Relaxed structures from a DFT study of C at the coincidence interface of Ir(111) with TiN(001)

They can include metastable forms and reference structures, such as a clean host or a free molecule. Learned potentials proposed many of the starting structures, and made any amorphous part.

A periodic cell (CIr96N44Ti44), relaxed in r2SCAN with the first 38 atoms held:
185
Lattice="-2.7187 9.4178 0 -10.8748 0 0 0.2571 1.3973 22.3014" pbc="T T T"
N -5.937 3.401 18.472
N -7.629 5.966 18.516
N -6.96 10.257 18.512
N -11.836 6.86 18.606
N -2.69 9.404 18.612
N -8.371 1.734 18.723
N -9.361 8.602 18.7
Ti -6.284 1.342 18.767
Ti -10.405 1.964 18.813
N -1.811 2.458 18.809
Ti -3.92 2.897 18.772
Ti -7.946 3.894 18.773
N -10.057 4.355 18.791
Ti -1.383 4.905 18.84
N -3.48 5.051 18.765
Ti -5.589 5.459 18.767
Ti -9.641 6.406 18.839
Ti -3.129 7.415 18.84
N -5.197 7.61 18.753
Ti -7.311 8.134 18.844
Ti -11.398 8.884 18.81
Ti -4.929 9.83 18.854
Ir -3.888 4.589 20.838
Ir -7.953 2.192 20.867
Ir -2.466 2.212 20.887
Ir -9.377 4.56 20.905
Ir -5.247 6.966 20.889
Ir -9.305 9.245 20.907
Ir -5.199 2.216 21.119
Ir -6.604 4.586 21.119
Ir -7.972 6.931 21.127
Ir -6.56 9.273 21.144
Ir -10.712 6.916 21.18
Ir -2.5 6.92 21.243
Ir -12.048 9.262 21.243
Ir -3.856 9.263 21.194
Ir -10.679 2.202 21.27
Ir -1.155 4.558 21.277
Ir -8.264 2.363 0.948
Ir -9.613 9.424 0.937
Ir -5.506 2.392 0.981
Ir -2.813 2.37 1.036
Ir -9.613 4.722 1.037
Ir -6.862 4.736 0.992
Ir -4.175 4.741 1.011
Ir -8.246 7.08 1.013
Ir -5.513 7.107 1.043
Ir -6.867 9.474 1.004
Ir -10.935 2.385 1.121
Ir -1.423 4.718 1.14
Ir -10.95 7.101 1.086
Ir -2.784 7.07 1.132
Ir -4.157 9.438 1.092
Ir -12.301 9.457 1.104
Ir -6.878 1.598 3.206
Ir -4.18 1.601 3.231
Ir -8.224 3.951 3.22
Ir -5.531 3.95 3.212
Ir -6.884 6.307 3.215
Ir -8.243 8.666 3.204
Ir -5.537 8.661 3.25
Ir -9.567 1.609 3.287
Ir -1.437 1.595 3.261
Ir -2.815 3.946 3.259
Ir -10.921 3.96 3.309
Ir -12.288 6.306 3.295
Ir -9.58 6.314 3.264
Ir -4.179 6.298 3.26
Ir -10.936 8.67 3.273
Ir -2.784 8.66 3.277
Ir -2.809 0.823 5.423
Ir -4.178 3.173 5.443
Ir -2.789 5.524 5.444
Ir -4.161 7.879 5.431
Ir -10.937 0.831 5.467
Ir -8.212 0.83 5.506
Ir -5.542 0.829 5.465
Ir -9.569 3.183 5.515
Ir -6.887 3.174 5.48
Ir -1.431 3.181 5.454
Ir -10.929 5.539 5.526
Ir -8.24 5.524 5.498
Ir -5.542 5.526 5.454
Ir -12.289 7.895 5.494
Ir -9.591 7.885 5.506
Ir -6.908 7.886 5.454
Ir -10.946 2.408 7.648
Ir -2.791 2.389 7.61
Ir -4.151 4.757 7.625
Ir -5.521 7.12 7.624
Ir -2.801 7.102 7.603
Ir -4.162 9.446 7.61
Ir -6.889 9.482 7.616
Ir -5.523 2.408 7.68
Ir -6.877 4.74 7.7
Ir -1.44 4.765 7.667
Ir -8.242 7.092 7.713
Ir -12.3 9.47 7.679
Ir -8.201 2.397 7.803
Ir -9.562 4.757 7.806
Ir -10.948 7.121 7.787
Ir -9.597 9.453 7.772
Ir -4.125 1.596 9.83
Ir -1.42 1.611 9.823
Ir -2.778 3.926 9.832
Ir -5.568 8.675 9.827
Ir -2.837 8.726 9.848
Ir -9.625 1.581 9.898
Ir -11.002 3.932 9.877
Ir -5.464 3.962 9.859
Ir -12.357 6.298 9.903
Ir -6.86 6.33 9.876
Ir -4.222 6.305 9.868
Ir -8.221 8.668 9.898
Ir -6.806 1.579 10.18
Ir -8.227 3.927 10.232
Ir -9.619 6.298 10.19
Ir -10.983 8.689 10.184
C -2.915 7.182 11.131
Ti -1.752 2.655 12.141
Ti -3.494 4.958 12.154
Ti -5.319 7.552 12.167
Ti -6.835 10.139 12.248
N -6.336 1.274 12.325
Ti -8.451 1.702 12.267
Ti -5.916 3.344 12.287
Ti -10.181 4.2 12.298
Ti -7.666 5.937 12.299
Ti -9.334 8.548 12.279
N -11.454 8.92 12.329
Ti -2.825 9.655 12.282
N -8.054 3.822 12.374
N -9.737 6.374 12.368
Ti -11.729 6.764 12.403
N -3.062 7.223 12.478
N -7.255 8.052 12.529
N -4.815 9.846 12.535
N -10.57 2.184 12.572
N -3.825 2.974 12.565
N -1.38 4.676 12.61
N -5.545 5.495 12.566
N -5.936 3.383 14.439
N -9.382 8.537 14.446
Ti -11.499 8.96 14.45
N -2.714 9.402 14.448
N -6.915 10.242 14.441
Ti -6.316 1.261 14.457
N -8.41 1.689 14.454
Ti -3.783 2.922 14.5
Ti -8.063 3.827 14.484
N -10.133 4.267 14.538
Ti -5.53 5.504 14.488
N -7.658 5.946 14.454
Ti -9.746 6.39 14.52
N -11.849 6.82 14.479
Ti -3.082 7.28 14.506
N -5.173 7.665 14.514
Ti -7.271 8.103 14.489
Ti -4.809 9.818 14.499
Ti -10.522 2.112 14.572
N -1.74 2.539 14.6
Ti -1.359 4.703 14.555
N -3.451 5.099 14.569
Ti -5.931 3.378 16.542
N -6.31 1.264 16.578
Ti -8.395 1.679 16.585
N -3.821 2.972 16.64
N -8.038 3.826 16.589
N -5.536 5.542 16.632
Ti -7.667 6.021 16.575
N -9.742 6.417 16.63
Ti -11.822 6.871 16.591
N -3.094 7.251 16.642
Ti -5.188 7.657 16.644
N -7.281 8.107 16.637
Ti -9.372 8.579 16.57
N -11.471 8.981 16.602
Ti -2.733 9.396 16.61
Ti -6.913 10.191 16.58
N -10.51 2.136 16.708
Ti -1.724 2.55 16.744
Ti -10.134 4.244 16.689
N -1.35 4.674 16.724
Ti -3.448 5.116 16.681
N -4.821 9.8 16.668

A slab (CIr96N44Ti44), relaxed in r2SCAN with the first 38 atoms held:
185
Lattice="-2.7187 9.4178 0 -10.8748 0 0 0 0 32.82" pbc="T T F"
N -5.937 3.401 12.62
N -4.242 0.839 12.66
N -7.629 5.966 12.664
N -11.836 6.86 12.755
N -9.361 8.602 12.848
N -13.565 9.404 12.761
Ti -6.284 1.342 12.916
N -8.371 1.734 12.872
Ti -3.92 2.897 12.92
Ti -7.946 3.894 12.921
N -10.057 4.355 12.94
N -3.48 5.051 12.913
Ti -5.589 5.459 12.915
N -5.197 7.61 12.901
Ti -2.211 0.412 13.002
Ti -10.405 1.964 12.961
N -1.811 2.458 12.957
Ti -12.258 4.905 12.988
Ti -9.641 6.406 12.987
Ti -3.129 7.415 12.988
Ti -7.311 8.134 12.992
Ti -11.398 8.884 12.959
Ir -7.953 2.192 15.015
Ir -2.466 2.212 15.036
Ir -3.888 4.589 14.987
Ir -5.247 6.966 15.037
Ir -9.377 4.56 15.053
Ir -9.305 9.245 15.056
Ir -5.199 2.216 15.267
Ir -6.604 4.586 15.267
Ir -10.712 6.916 15.329
Ir -7.972 6.931 15.275
Ir -6.56 9.273 15.293
Ir -3.856 9.263 15.343
Ir -10.679 2.202 15.418
Ir -12.03 4.558 15.425
Ir -2.5 6.92 15.391
Ir -12.048 9.262 15.391
N -2.085 0.419 6.53
N -6.294 1.275 6.502
N -10.501 2.135 6.549
N -3.808 2.985 6.518
N -8.033 3.843 6.512
N -5.545 5.55 6.509
N -9.759 6.407 6.523
N -3.077 7.263 6.537
N -7.278 8.12 6.506
N -11.487 8.981 6.527
Ti -5.919 3.415 6.643
N -12.221 4.694 6.553
Ti -4.179 0.85 6.651
Ti -8.404 1.707 6.686
Ti -1.712 2.562 6.711
Ti -10.135 4.268 6.707
Ti -3.437 5.119 6.699
Ti -7.66 5.975 6.651
Ti -11.856 6.835 6.688
Ti -5.174 7.685 6.683
Ti -9.386 8.554 6.671
Ti -13.585 9.412 6.689
N -4.191 0.843 8.61
Ti -6.298 1.266 8.638
N -5.921 3.412 8.592
Ti -8.028 3.845 8.649
Ti -5.543 5.558 8.647
N -7.651 5.98 8.61
N -11.855 6.838 8.649
Ti -7.279 8.119 8.639
N -9.381 8.547 8.644
Ti -2.092 0.409 8.67
N -8.398 1.7 8.658
Ti -10.501 2.131 8.705
N -1.718 2.554 8.704
Ti -3.813 2.982 8.655
N -10.129 4.271 8.693
Ti -12.224 4.694 8.708
N -3.445 5.125 8.681
Ti -9.751 6.416 8.663
Ti -3.082 7.267 8.682
N -5.18 7.695 8.662
Ti -11.482 8.978 8.673
N -13.584 9.405 8.651
Ti -4.189 0.826 10.708
Ti -8.387 1.712 10.732
Ti -5.921 3.412 10.676
Ti -7.657 5.994 10.71
Ti -11.842 6.852 10.745
Ti -9.365 8.564 10.72
Ti -2.724 9.401 10.75
N -2.099 0.401 10.815
N -6.306 1.269 10.756
N -10.5 2.135 10.847
Ti -1.73 2.546 10.84
N -3.814 2.978 10.778
N -8.036 3.839 10.771
Ti -10.123 4.279 10.811
Ti -3.449 5.107 10.775
N -5.541 5.549 10.769
N -9.745 6.419 10.8
N -3.091 7.263 10.819
Ti -5.192 7.667 10.75
N -7.28 8.117 10.782
N -11.469 8.982 10.799
N -12.221 4.691 10.858
Ir -6.644 1.389 17.39
Ir -8.016 3.746 17.4
Ir -5.257 3.776 17.444
Ir -3.902 1.442 17.464
Ir -1.196 1.411 17.541
Ir -2.566 3.758 17.485
Ir -9.367 6.102 17.482
Ir -6.614 6.118 17.451
Ir -3.926 6.127 17.463
Ir -10.706 8.483 17.534
Ir -7.993 8.464 17.472
Ir -5.261 8.492 17.496
Ir -9.339 1.421 17.555
Ir -10.694 3.767 17.575
Ir -12.056 6.106 17.588
Ir -2.543 8.459 17.578
Ir -10.702 0.626 19.728
Ir -7.975 0.629 19.715
Ir -5.269 0.629 19.663
Ir -2.56 0.627 19.709
Ir -9.327 2.984 19.736
Ir -6.63 2.978 19.653
Ir -3.921 2.986 19.697
Ir -1.199 2.981 19.719
Ir -10.687 5.335 19.749
Ir -7.979 5.33 19.666
Ir -5.276 5.333 19.679
Ir -2.568 5.335 19.716
Ir -12.053 7.689 19.743
Ir -9.335 7.689 19.701
Ir -6.627 7.691 19.676
Ir -3.926 7.685 19.715
Ir -10.706 2.204 21.94
Ir -7.973 2.204 21.929
Ir -5.272 2.2 21.933
Ir -2.556 2.202 21.927
Ir -12.065 4.55 21.942
Ir -6.623 4.548 21.927
Ir -3.918 4.548 21.924
Ir -9.338 4.552 21.942
Ir -10.697 6.907 21.946
Ir -7.983 6.901 21.934
Ir -5.276 6.905 21.918
Ir -2.548 6.896 21.937
Ir -12.055 9.27 21.939
Ir -9.333 9.259 21.924
Ir -6.636 9.262 21.919
Ir -3.915 9.262 21.93
Ir -9.345 1.399 24.15
Ir -6.629 1.409 24.13
Ir -3.913 1.407 24.125
Ir -1.188 1.396 24.143
Ir -10.704 3.762 24.144
Ir -7.984 3.768 24.142
Ir -5.272 3.769 24.141
Ir -2.554 3.766 24.134
Ir -9.346 6.121 24.144
Ir -6.624 6.121 24.131
Ir -3.907 6.132 24.146
Ir -7.988 8.471 24.138
Ir -5.261 8.474 24.138
Ir -2.551 8.476 24.103
Ir -12.076 6.131 24.155
Ir -10.718 8.478 24.152
Ir -5.272 0.621 26.308
Ir -7.93 0.655 26.307
Ir -2.609 0.657 26.298
Ir -9.33 2.99 26.318
Ir -6.63 2.981 26.312
Ir -3.919 2.98 26.306
Ir -1.201 2.988 26.315
Ir -10.694 5.328 26.319
Ir -7.983 5.33 26.312
Ir -5.281 5.325 26.316
Ir -2.557 5.276 26.301
Ir -9.335 7.681 26.32
Ir -6.64 7.689 26.314
Ir -10.705 0.714 26.377
Ir -11.993 7.646 26.384
Ir -3.987 7.653 26.377
C -2.553 8.479 27.369

A slab (CIr96N44Ti44), relaxed in r2SCAN with the first 38 atoms held:
185
Lattice="-2.7187 9.4178 0 -10.8748 0 0 0 0 32.82" pbc="T T F"
N -5.937 3.401 12.62
N -4.242 0.839 12.66
N -7.629 5.966 12.664
N -11.836 6.86 12.755
N -9.361 8.602 12.848
N -13.565 9.404 12.761
Ti -6.284 1.342 12.916
N -8.371 1.734 12.872
Ti -3.92 2.897 12.92
Ti -7.946 3.894 12.921
N -10.057 4.355 12.94
N -3.48 5.051 12.913
Ti -5.589 5.459 12.915
N -5.197 7.61 12.901
Ti -2.211 0.412 13.002
Ti -10.405 1.964 12.961
N -1.811 2.458 12.957
Ti -12.258 4.905 12.988
Ti -9.641 6.406 12.987
Ti -3.129 7.415 12.988
Ti -7.311 8.134 12.992
Ti -11.398 8.884 12.959
Ir -7.953 2.192 15.015
Ir -2.466 2.212 15.036
Ir -3.888 4.589 14.987
Ir -5.247 6.966 15.037
Ir -9.377 4.56 15.053
Ir -9.305 9.245 15.056
Ir -5.199 2.216 15.267
Ir -6.604 4.586 15.267
Ir -10.712 6.916 15.329
Ir -7.972 6.931 15.275
Ir -6.56 9.273 15.293
Ir -3.856 9.263 15.343
Ir -10.679 2.202 15.418
Ir -12.03 4.558 15.425
Ir -2.5 6.92 15.391
Ir -12.048 9.262 15.391
N -2.086 0.416 6.531
N -6.295 1.273 6.502
N -10.502 2.133 6.55
N -3.81 2.983 6.518
N -8.035 3.84 6.513
N -5.547 5.548 6.51
N -9.76 6.404 6.524
N -3.079 7.26 6.537
N -7.28 8.118 6.507
N -11.489 8.979 6.528
Ti -5.92 3.412 6.643
N -12.223 4.691 6.553
Ti -4.181 0.847 6.652
Ti -8.406 1.705 6.687
Ti -1.714 2.56 6.712
Ti -10.137 4.265 6.707
Ti -3.439 5.116 6.7
Ti -7.662 5.972 6.651
Ti -11.858 6.832 6.688
Ti -5.175 7.682 6.684
Ti -9.387 8.552 6.672
Ti -13.587 9.409 6.689
N -4.192 0.841 8.61
Ti -6.299 1.265 8.639
N -5.922 3.411 8.592
Ti -8.029 3.843 8.65
Ti -5.544 5.556 8.647
N -7.652 5.979 8.611
N -11.856 6.836 8.649
Ti -7.279 8.118 8.64
N -9.382 8.546 8.644
Ti -2.093 0.408 8.67
N -8.4 1.699 8.658
Ti -10.502 2.129 8.706
N -1.719 2.552 8.704
Ti -3.815 2.98 8.655
N -10.13 4.27 8.693
Ti -12.226 4.692 8.708
N -3.446 5.124 8.682
Ti -9.752 6.415 8.663
Ti -3.083 7.265 8.683
N -5.181 7.693 8.663
Ti -11.484 8.976 8.674
N -13.585 9.403 8.651
Ti -4.188 0.826 10.709
Ti -8.388 1.713 10.732
Ti -5.921 3.413 10.676
Ti -7.657 5.995 10.711
Ti -11.841 6.85 10.745
Ti -9.365 8.565 10.72
Ti -2.724 9.4 10.749
N -2.099 0.401 10.815
N -6.306 1.269 10.757
N -10.5 2.134 10.847
Ti -1.729 2.545 10.841
N -3.814 2.978 10.778
N -8.036 3.839 10.771
Ti -10.123 4.279 10.81
Ti -3.449 5.107 10.776
N -5.542 5.549 10.769
N -9.745 6.419 10.8
N -3.091 7.263 10.82
Ti -5.192 7.667 10.751
N -7.281 8.117 10.782
N -11.469 8.982 10.799
N -12.222 4.691 10.859
Ir -6.646 1.392 17.388
Ir -8.015 3.749 17.399
Ir -5.255 3.78 17.436
Ir -3.897 1.442 17.459
Ir -1.195 1.41 17.538
Ir -2.564 3.761 17.488
Ir -9.368 6.104 17.483
Ir -6.615 6.119 17.452
Ir -3.927 6.129 17.463
Ir -10.706 8.485 17.534
Ir -7.994 8.466 17.469
Ir -5.259 8.492 17.5
Ir -9.339 1.422 17.555
Ir -10.692 3.768 17.574
Ir -12.057 6.11 17.592
Ir -2.545 8.457 17.584
Ir -6.627 2.979 19.649
Ir -10.703 0.637 19.729
Ir -7.97 0.637 19.718
Ir -5.271 0.633 19.655
Ir -2.565 0.633 19.705
Ir -9.327 2.986 19.739
Ir -3.924 2.985 19.694
Ir -1.2 2.981 19.715
Ir -7.981 5.329 19.666
Ir -5.28 5.328 19.681
Ir -2.565 5.326 19.716
Ir -12.044 7.691 19.747
Ir -9.333 7.69 19.698
Ir -6.635 7.692 19.679
Ir -3.929 7.683 19.718
Ir -10.685 5.334 19.75
Ir -10.704 2.202 21.947
Ir -7.981 2.197 21.94
Ir -5.274 2.201 21.922
Ir -2.555 2.198 21.923
Ir -6.624 4.55 21.933
Ir -12.069 4.557 21.947
Ir -9.336 4.553 21.944
Ir -3.917 4.554 21.925
Ir -7.984 6.9 21.938
Ir -5.269 6.912 21.904
Ir -2.559 6.906 21.919
Ir -12.062 9.255 21.927
Ir -9.34 9.259 21.928
Ir -6.635 9.262 21.919
Ir -3.91 9.262 21.928
Ir -10.7 6.905 21.956
Ir -9.346 1.419 24.144
Ir -6.631 1.41 24.137
Ir -3.915 1.413 24.121
Ir -1.192 1.417 24.131
Ir -10.698 3.772 24.147
Ir -5.279 3.768 24.141
Ir -2.552 3.772 24.138
Ir -12.063 6.12 24.145
Ir -6.634 6.113 24.135
Ir -3.917 6.12 24.13
Ir -10.706 8.47 24.146
Ir -7.984 8.464 24.136
Ir -5.274 8.47 24.123
Ir -2.556 8.474 24.126
Ir -7.992 3.77 24.15
Ir -9.342 6.109 24.154
Ir -10.72 0.628 26.3
Ir -7.99 0.629 26.312
Ir -5.264 0.618 26.307
Ir -2.551 0.622 26.297
Ir -6.573 2.942 26.312
Ir -3.913 2.984 26.307
Ir -1.255 2.951 26.306
Ir -5.274 5.326 26.305
Ir -2.55 5.346 26.304
Ir -12.081 7.686 26.304
Ir -6.624 7.681 26.303
Ir -3.92 7.698 26.299
Ir -9.343 7.753 26.312
Ir -9.357 2.88 26.442
Ir -10.792 5.389 26.439
Ir -7.907 5.377 26.441
C -9.35 4.548 27.396

A slab (CIr96N44Ti44), relaxed in r2SCAN with the first 38 atoms held:
185
Lattice="-2.7187 9.4178 0 -10.8748 0 0 0 0 32.82" pbc="T T F"
N -5.937 3.401 12.62
N -4.242 0.839 12.66
N -7.629 5.966 12.664
N -11.836 6.86 12.755
N -9.361 8.602 12.848
N -13.565 9.404 12.761
Ti -6.284 1.342 12.916
N -8.371 1.734 12.872
Ti -3.92 2.897 12.92
Ti -7.946 3.894 12.921
N -10.057 4.355 12.94
N -3.48 5.051 12.913
Ti -5.589 5.459 12.915
N -5.197 7.61 12.901
Ti -2.211 0.412 13.002
Ti -10.405 1.964 12.961
N -1.811 2.458 12.957
Ti -12.258 4.905 12.988
Ti -9.641 6.406 12.987
Ti -3.129 7.415 12.988
Ti -7.311 8.134 12.992
Ti -11.398 8.884 12.959
Ir -7.953 2.192 15.015
Ir -2.466 2.212 15.036
Ir -3.888 4.589 14.987
Ir -5.247 6.966 15.037
Ir -9.377 4.56 15.053
Ir -9.305 9.245 15.056
Ir -5.199 2.216 15.267
Ir -6.604 4.586 15.267
Ir -10.712 6.916 15.329
Ir -7.972 6.931 15.275
Ir -6.56 9.273 15.293
Ir -3.856 9.263 15.343
Ir -10.679 2.202 15.418
Ir -12.03 4.558 15.425
Ir -2.5 6.92 15.391
Ir -12.048 9.262 15.391
C -6.254 1.262 5.36
N -2.087 0.412 6.529
N -10.501 2.134 6.546
N -3.799 2.991 6.531
N -8.036 3.843 6.517
N -5.545 5.545 6.505
N -9.762 6.409 6.521
N -3.074 7.256 6.54
N -7.274 8.109 6.516
N -11.493 8.974 6.538
Ti -4.072 0.808 6.6
N -6.293 1.268 6.637
Ti -8.522 1.739 6.643
Ti -5.913 3.536 6.599
N -12.225 4.694 6.56
Ti -9.396 8.424 6.628
Ti -1.695 2.589 6.715
Ti -10.128 4.297 6.713
Ti -3.419 5.122 6.705
Ti -7.657 5.973 6.66
Ti -11.879 6.829 6.693
Ti -5.179 7.653 6.69
Ti -2.725 9.371 6.691
N -4.174 0.833 8.604
Ti -6.291 1.269 8.58
Ti -3.821 2.963 8.644
N -5.921 3.428 8.587
N -7.651 5.979 8.615
Ti -7.281 8.132 8.644
N -9.384 8.531 8.639
Ti -2.08 0.41 8.676
N -8.415 1.702 8.65
Ti -10.52 2.127 8.713
N -1.723 2.557 8.709
Ti -8.026 3.829 8.652
N -10.131 4.265 8.698
Ti -12.227 4.691 8.722
N -3.442 5.122 8.687
Ti -5.533 5.555 8.663
Ti -9.763 6.404 8.68
N -11.86 6.835 8.654
Ti -3.082 7.268 8.696
N -5.18 7.693 8.668
Ti -11.477 8.986 8.665
N -13.583 9.399 8.654
Ti -4.185 0.826 10.718
N -6.308 1.266 10.742
Ti -8.396 1.71 10.742
Ti -5.924 3.417 10.681
Ti -7.655 5.994 10.71
Ti -11.842 6.851 10.748
Ti -9.367 8.554 10.73
N -2.104 0.401 10.812
N -10.495 2.132 10.846
Ti -1.725 2.546 10.84
N -3.817 2.976 10.776
N -8.035 3.838 10.773
Ti -10.118 4.283 10.809
Ti -3.45 5.109 10.78
N -5.543 5.543 10.771
N -9.745 6.425 10.803
N -3.091 7.26 10.827
Ti -5.197 7.666 10.752
N -7.282 8.116 10.784
N -11.468 8.982 10.799
Ti -2.725 9.391 10.751
N -12.222 4.69 10.864
Ir -6.645 1.391 17.389
Ir -8.015 3.748 17.401
Ir -5.255 3.78 17.437
Ir -3.898 1.443 17.459
Ir -1.195 1.41 17.539
Ir -2.564 3.76 17.489
Ir -9.367 6.103 17.483
Ir -6.614 6.12 17.452
Ir -3.927 6.13 17.463
Ir -10.705 8.484 17.534
Ir -7.993 8.465 17.47
Ir -5.26 8.494 17.497
Ir -9.339 1.423 17.555
Ir -10.692 3.767 17.575
Ir -12.055 6.107 17.588
Ir -2.542 8.459 17.58
Ir -10.702 0.629 19.729
Ir -7.971 0.632 19.715
Ir -5.269 0.632 19.658
Ir -2.563 0.631 19.71
Ir -9.326 2.984 19.738
Ir -6.626 2.979 19.653
Ir -3.923 2.985 19.694
Ir -1.199 2.981 19.717
Ir -10.687 5.336 19.75
Ir -7.978 5.331 19.666
Ir -5.275 5.333 19.681
Ir -2.569 5.332 19.715
Ir -12.052 7.689 19.743
Ir -9.334 7.691 19.702
Ir -6.628 7.693 19.676
Ir -3.927 7.686 19.716
Ir -10.706 2.204 21.941
Ir -7.977 2.2 21.934
Ir -5.272 2.201 21.923
Ir -2.554 2.198 21.925
Ir -6.624 4.548 21.927
Ir -12.067 4.555 21.942
Ir -9.336 4.553 21.94
Ir -3.916 4.552 21.926
Ir -10.698 6.908 21.948
Ir -7.983 6.9 21.932
Ir -5.275 6.906 21.921
Ir -2.549 6.903 21.937
Ir -12.061 9.267 21.941
Ir -9.337 9.26 21.927
Ir -6.633 9.263 21.922
Ir -3.909 9.258 21.931
Ir -9.344 1.413 24.144
Ir -6.625 1.41 24.139
Ir -3.915 1.41 24.134
Ir -1.195 1.412 24.134
Ir -10.705 3.767 24.143
Ir -7.983 3.765 24.147
Ir -5.271 3.763 24.143
Ir -2.556 3.766 24.14
Ir -12.067 6.122 24.147
Ir -9.342 6.119 24.15
Ir -6.628 6.116 24.136
Ir -3.916 6.12 24.139
Ir -10.701 8.477 24.145
Ir -7.987 8.473 24.136
Ir -5.275 8.473 24.134
Ir -2.552 8.476 24.135
Ir -10.71 0.627 26.307
Ir -7.987 0.627 26.315
Ir -5.27 0.62 26.312
Ir -2.553 0.626 26.306
Ir -9.348 2.981 26.315
Ir -6.629 2.976 26.318
Ir -3.913 2.977 26.31
Ir -1.194 2.98 26.309
Ir -10.709 5.335 26.313
Ir -7.987 5.333 26.317
Ir -5.271 5.33 26.311
Ir -2.553 5.337 26.311
Ir -12.07 7.691 26.309
Ir -9.345 7.69 26.316
Ir -6.63 7.684 26.309
Ir -3.914 7.692 26.306

A slab (CIr96N44Ti44), relaxed in r2SCAN with the first 38 atoms held:
185
Lattice="-2.7187 9.4178 0 -10.8748 0 0 0 0 32.82" pbc="T T F"
N -5.937 3.401 12.62
N -4.242 0.839 12.66
N -7.629 5.966 12.664
N -11.836 6.86 12.755
N -9.361 8.602 12.848
N -13.565 9.404 12.761
Ti -6.284 1.342 12.916
N -8.371 1.734 12.872
Ti -3.92 2.897 12.92
Ti -7.946 3.894 12.921
N -10.057 4.355 12.94
N -3.48 5.051 12.913
Ti -5.589 5.459 12.915
N -5.197 7.61 12.901
Ti -2.211 0.412 13.002
Ti -10.405 1.964 12.961
N -1.811 2.458 12.957
Ti -12.258 4.905 12.988
Ti -9.641 6.406 12.987
Ti -3.129 7.415 12.988
Ti -7.311 8.134 12.992
Ti -11.398 8.884 12.959
Ir -7.953 2.192 15.015
Ir -2.466 2.212 15.036
Ir -3.888 4.589 14.987
Ir -5.247 6.966 15.037
Ir -9.377 4.56 15.053
Ir -9.305 9.245 15.056
Ir -5.199 2.216 15.267
Ir -6.604 4.586 15.267
Ir -10.712 6.916 15.329
Ir -7.972 6.931 15.275
Ir -6.56 9.273 15.293
Ir -3.856 9.263 15.343
Ir -10.679 2.202 15.418
Ir -12.03 4.558 15.425
Ir -2.5 6.92 15.391
Ir -12.048 9.262 15.391
C -10.583 2.282 5.42
N -2.092 0.406 6.545
N -6.299 1.27 6.495
N -3.807 2.988 6.514
N -8.023 3.845 6.53
N -5.554 5.551 6.512
N -9.761 6.399 6.516
N -3.085 7.267 6.532
N -7.279 8.114 6.51
N -11.49 8.98 6.528
Ti -8.284 1.67 6.639
Ti -1.807 2.604 6.632
Ti -5.902 3.449 6.645
Ti -10.14 4.366 6.636
N -1.361 4.71 6.571
Ti -4.203 0.814 6.653
N -10.502 2.133 6.697
Ti -3.437 5.155 6.707
Ti -7.645 5.977 6.655
Ti -11.856 6.835 6.697
Ti -5.204 7.675 6.69
Ti -9.395 8.52 6.676
Ti -2.729 9.277 6.651
N -4.188 0.837 8.613
Ti -6.278 1.266 8.644
N -8.384 1.695 8.648
Ti -10.515 2.141 8.636
N -5.921 3.414 8.595
Ti -8.043 3.828 8.641
N -7.651 5.976 8.614
N -9.383 8.545 8.646
N -2.715 9.387 8.642
Ti -2.087 0.429 8.658
N -1.733 2.559 8.694
Ti -3.816 2.976 8.656
N -10.13 4.283 8.685
Ti -12.222 4.675 8.714
N -3.449 5.121 8.688
Ti -5.549 5.552 8.659
Ti -9.747 6.41 8.674
N -11.858 6.837 8.653
Ti -3.095 7.258 8.701
N -5.187 7.694 8.668
Ti -7.279 8.118 8.652
Ti -11.491 8.994 8.674
Ti -4.197 0.822 10.706
Ti -8.374 1.709 10.743
Ti -5.92 3.419 10.676
Ti -7.659 5.996 10.712
Ti -11.839 6.853 10.744
Ti -9.371 8.56 10.717
N -2.098 0.402 10.813
N -6.312 1.272 10.757
N -10.505 2.139 10.831
N -3.808 2.976 10.775
N -8.039 3.838 10.769
Ti -10.127 4.281 10.831
Ti -3.446 5.113 10.774
N -5.543 5.549 10.775
N -9.747 6.41 10.801
N -3.091 7.267 10.824
Ti -5.195 7.666 10.754
N -7.282 8.116 10.787
N -11.47 8.982 10.8
Ti -2.722 9.382 10.754
Ti -1.731 2.543 10.871
N -12.22 4.688 10.862
Ir -6.646 1.391 17.388
Ir -8.014 3.749 17.402
Ir -5.254 3.78 17.438
Ir -3.897 1.444 17.459
Ir -1.195 1.411 17.539
Ir -2.563 3.76 17.489
Ir -9.366 6.104 17.483
Ir -6.613 6.12 17.452
Ir -3.926 6.13 17.463
Ir -10.704 8.485 17.534
Ir -7.993 8.466 17.47
Ir -5.26 8.494 17.497
Ir -9.339 1.423 17.555
Ir -10.691 3.767 17.576
Ir -12.054 6.107 17.589
Ir -2.541 8.459 17.581
Ir -10.701 0.63 19.729
Ir -7.97 0.632 19.714
Ir -5.268 0.633 19.657
Ir -2.562 0.631 19.71
Ir -9.325 2.985 19.738
Ir -6.625 2.979 19.653
Ir -3.922 2.985 19.695
Ir -1.198 2.981 19.718
Ir -7.977 5.331 19.666
Ir -5.274 5.334 19.681
Ir -2.568 5.332 19.715
Ir -12.051 7.69 19.743
Ir -9.333 7.692 19.702
Ir -6.627 7.694 19.676
Ir -3.926 7.686 19.716
Ir -10.686 5.337 19.75
Ir -10.704 2.205 21.941
Ir -7.976 2.201 21.933
Ir -5.271 2.202 21.923
Ir -2.553 2.199 21.925
Ir -6.623 4.549 21.927
Ir -12.066 4.556 21.942
Ir -9.335 4.554 21.941
Ir -3.914 4.553 21.927
Ir -10.697 6.909 21.948
Ir -7.982 6.901 21.931
Ir -5.274 6.906 21.921
Ir -2.547 6.904 21.937
Ir -12.06 9.267 21.941
Ir -9.336 9.261 21.927
Ir -6.631 9.264 21.922
Ir -3.908 9.259 21.931
Ir -9.342 1.414 24.144
Ir -6.624 1.411 24.139
Ir -3.913 1.411 24.134
Ir -1.193 1.413 24.134
Ir -10.704 3.768 24.144
Ir -7.981 3.765 24.147
Ir -5.27 3.764 24.143
Ir -2.554 3.766 24.14
Ir -12.065 6.123 24.147
Ir -9.34 6.12 24.15
Ir -6.627 6.117 24.136
Ir -3.914 6.12 24.139
Ir -10.7 8.478 24.145
Ir -7.985 8.474 24.136
Ir -5.273 8.474 24.134
Ir -2.551 8.477 24.135
Ir -10.709 0.628 26.307
Ir -7.985 0.627 26.315
Ir -5.269 0.621 26.313
Ir -2.551 0.627 26.306
Ir -9.346 2.982 26.315
Ir -6.628 2.977 26.318
Ir -3.912 2.977 26.31
Ir -1.193 2.981 26.309
Ir -10.707 5.336 26.313
Ir -7.986 5.334 26.317
Ir -5.269 5.331 26.311
Ir -2.551 5.338 26.311
Ir -12.068 7.691 26.309
Ir -9.343 7.691 26.316
Ir -6.629 7.684 26.309
Ir -3.912 7.693 26.306
